DFT results

formula, space group, system, theory, remark, result
MgAg2TiS4, I-4, -, hybrid DFT (HSE06), doubtful, electron effective mass 1.10 m₀
Fe8Si7Ge, R3, -, DFT-PBEsol, -, ΔHf -0.58 eV/atom
K3ZrTa2O9, P-3m1, "neutral Ta vacancy, 30-atom cell", r2SCAN+rVV10, -, D(E) averaged from about 0.4 eV below to about 0.4 eV above EF 0.342 states/eV per atom
MgSc2Sn, P4/mmm, "aluminum atom occupying a tin lattice site (Al_{Sn}), 1 of 8 replaced", r2SCAN+SOC, -, D(E) averaged from about 0.4 eV below to about 0.4 eV above EF 0.881 states/eV per atom
ScCoBN, P4/nmm, "indium atom occupying a scandium lattice site (In_{Sc}), 1 of 8 replaced", DFT-PBEsol, -, D(E) averaged from about 0.4 eV below to about 0.4 eV above EF 0.326 states/eV per atom
MoRu7Co2, Cm, "neutral ruthenium vacancy (V_{Ru}) (site 7 of 7), supercell size: 30 atoms, reference: pure elements", DFT (r2SCAN), -, defect formation energy 2.30 eV
Ga5P2AsSb2, C2, -, r2SCAN+D3(BJ)-ATM+SOC, -, calculated maximum bandgap in the neighbourhood of the Fermi energy 0.469 eV; calculated energy gap between occupied and unoccupied states 0.469 eV
CaMn2NAs, Cmcm, "neutral As-on-N antisite, 30-atom cell", PBEsol+DMFT, -, long-time d-shell moment in the paramagnet (maximum over sites) 4.348 μB; largest instantaneous d-shell moment m_inst 4.425 μB
Cu2HfSSe2, P-1, "neutral S vacancy, 24-atom cell", DD-r2SCANH+SOC, -, calculated maximum bandgap in the neighbourhood of the Fermi energy 1.039 eV; calculated energy gap between occupied and unoccupied states 1.039 eV
CoNiCuAl, F-43m, "(110)-oriented surface, 6.0 Å slab", EAM (force field), -, surface energy σ 1.53 J/m^2
AgCuHgSiS4, I-4, -, DFT-PBEsol, -, electron effective mass 0.11 m₀
HfAuIn, P-6m2, "copper atom occupying a gold lattice site (Cu_{Au}), 1 of 12 replaced", HISS, doubtful, D(E) averaged from about 0.4 eV below to about 0.4 eV above EF 0.351 states/eV per atom